Crystal	System	Functional	Remark	Harmonic wavenumber [1/cm]	Harmonic wavenumber after deuteration (H → D) [1/cm]
amorphous SiO2 with 4.1 OH per nm²	band of the bend of OH bonded to Hf and Si (the lower in wavenumber of 2 such; one mode per cell) at the reacting site before the step (O)2HfCl2* + H2O → (O)2HfCl(OH)* + HCl (earlier: HfCl4 binds at O-H and loses Cl as HCl, then the grafted group loses Cl as HCl to another O-H), 1.5 nm² cell	r²SCAN+rVV10	such values missed their lab check in r2SCAN+rVV10; one small patch, and a learned potential made the glass; less sure, as it couples to atoms that were held	504	380